Simulation summary

## Ba2Cu2SbO6 in C2/m
HSE06 results
magnitude of the largest Cu magnetic moment within atomic spheres: 0.35 μB

## La4RhBr5 in C2/m, #12
HSE06 results
magnitude of the largest La magnetic moment within atomic spheres: 0.23 μB

## Ni2O(SO4) in C2/m, #12
HSE06 results
magnitude of the largest Ni magnetic moment within atomic spheres: 1.70 μB
magnitude of the largest O magnetic moment within atomic spheres: 0.20 μB

## Li3CoCr3O8 in R-3m, #166
HSE06 results
magnitude of the largest Cr magnetic moment within atomic spheres: 2.44 μB
magnitude of the largest Co magnetic moment within atomic spheres: 1.10 μB